DFT results

[PET-MAD-S 1.6 (machine-learned potential)] monoclinic TlInF₃ (space group C2/m): bulk modulus = 29 GPa